{"formula": "Ba₃Ca₂Mo₂O₁₂Sr", "sg": "P-4m2, #115", "xc": "r2SCAN", "remark": "has imaginary modes", "optical dielectric constant": 4.41, "refraction index": 2.10, "optical anisotropy Δn": 0.000, "sub-gap reflectivity R": 0.126, "electronic dipole polarizability [Å³ per formula unit]": 37.0, "highest polar longitudinal optical phonon frequency [cm-1]": 812}
{"formula": "Ba₅P₄", "sg": "Cmce, #64", "xc": "HSE06", "optical dielectric constant": 7.74, "refraction index": 2.78, "optical anisotropy Δn": 0.046, "sub-gap reflectivity R": 0.222, "electronic dipole polarizability [Å³ per formula unit]": 48.0}
{"formula": "O₉Sb₂Si₃", "sg": "P6₃/m, #176", "xc": "HSE06", "optical dielectric constant": 3.15, "refraction index": 1.78, "optical anisotropy Δn": 0.068, "sub-gap reflectivity R": 0.078, "electronic dipole polarizability [Å³ per formula unit]": 18.7}
{"formula": "CrSn(SO4)2", "sg": "C2/m", "xc": "HSE06", "optical dielectric constant": 3.10, "refraction index": 1.76, "optical anisotropy Δn": 0.027, "sub-gap reflectivity R": 0.076, "electronic dipole polarizability [Å³ per formula unit]": 15.9}
{"formula": "Hf₂Ru₃Sb₂", "sg": "R3m, #160", "xc": "r2SCAN", "optical dielectric constant": 23.0, "lattice contribution to the static dielectric constant": 19.2, "refraction index": 4.79, "optical anisotropy Δn": 0.093, "sub-gap reflectivity R": 0.429, "electronic dipole polarizability [Å³ per formula unit]": 26.6}
{"formula": "Bi₂Ca₄Te", "sg": "I-42d, #122", "xc": "r²SCAN and r²SCAN+rVV10", "optical dielectric constant": 9.71, "lattice contribution to the static dielectric constant": 8.50, "refraction index": 3.12, "optical anisotropy Δn": 0.011, "sub-gap reflectivity R": 0.264, "electronic dipole polarizability [Å³ per formula unit]": 38.7}
{"formula": "CsAuCl4", "sg": "C2/c", "xc": "r²SCAN and r²SCAN+rVV10", "optical dielectric constant": 3.38, "lattice contribution to the static dielectric constant": 1.77, "refraction index": 1.84, "optical anisotropy Δn": 0.247, "sub-gap reflectivity R": 0.087, "electronic dipole polarizability [Å³ per formula unit]": 19.1}
{"formula": "BiGaO₆Te", "sg": "P-31c, #163", "xc": "r2SCAN", "optical dielectric constant": 4.66, "lattice contribution to the static dielectric constant": 19.7, "refraction index": 2.16, "optical anisotropy Δn": 0.012, "sub-gap reflectivity R": 0.134, "electronic dipole polarizability [Å³ per formula unit]": 15.2}
{"formula": "F₇SnY", "sg": "P2₁/c, #14", "xc": "HSE06", "optical dielectric constant": 2.12, "refraction index": 1.46, "optical anisotropy Δn": 0.005, "sub-gap reflectivity R": 0.035, "electronic dipole polarizability [Å³ per formula unit]": 8.49}
{"formula": "FMoO₄Tm", "sg": "P2₁/c, #14", "xc": "r2SCAN", "optical dielectric constant": 3.53, "lattice contribution to the static dielectric constant": 6.43, "refraction index": 1.88, "optical anisotropy Δn": 0.050, "sub-gap reflectivity R": 0.093, "electronic dipole polarizability [Å³ per formula unit]": 10.3}
{"formula": "Na₂O₇Se₂", "sg": "P-1, #2", "xc": "HSE06", "optical dielectric constant": 2.49, "refraction index": 1.58, "optical anisotropy Δn": 0.071, "sub-gap reflectivity R": 0.050, "electronic dipole polarizability [Å³ per formula unit]": 12.2}
{"formula": "Na₃SiO₃(OH)·H₂O", "sg": "P2₁/c, #14", "xc": "HSE06", "optical dielectric constant": 2.27, "refraction index": 1.51, "optical anisotropy Δn": 0.037, "sub-gap reflectivity R": 0.041, "electronic dipole polarizability [Å³ per formula unit]": 8.83}
{"formula": "layered alpha-lithium aluminium oxide", "xc": "HSE06", "optical dielectric constant": 2.90, "refraction index": 1.70, "optical anisotropy Δn": 0.051, "sub-gap reflectivity R": 0.068, "electronic dipole polarizability [Å³ per formula unit]": 2.96, "experimental value": "LiAlO2 (phase not stated): refractive index 1.606 (at 589 nm, along c)"}
{"formula": "Cl₂Cu₃H₆NiO₆", "sg": "R-3m, #166", "xc": "HSE06", "optical dielectric constant": 3.27, "refraction index": 1.81, "optical anisotropy Δn": 0.021, "sub-gap reflectivity R": 0.083, "electronic dipole polarizability [Å³ per formula unit]": 19.2}
{"formula": "Al₂O₇Sm₂Sr", "sg": "I4/mmm, #139", "xc": "HSE06", "optical dielectric constant": 3.80, "refraction index": 1.95, "optical anisotropy Δn": 0.008, "sub-gap reflectivity R": 0.104, "electronic dipole polarizability [Å³ per formula unit]": 15.8}
{"formula": "Mg₈N₆Zn", "sg": "P6₃/mcm, #193", "xc": "r2SCAN", "remark": "has imaginary modes", "optical dielectric constant": 5.18, "lattice contribution to the static dielectric constant": 8.37, "refraction index": 2.28, "optical anisotropy Δn": 0.101, "sub-gap reflectivity R": 0.152, "electronic dipole polarizability [Å³ per formula unit]": 25.8}